1. CsScS2 (space group #15): hybrid DFT (HSE06) calculated band gap Eg 3.5 eV
2. COS (space group R3m): optPBE-vdW V/N 22 Å³ per atom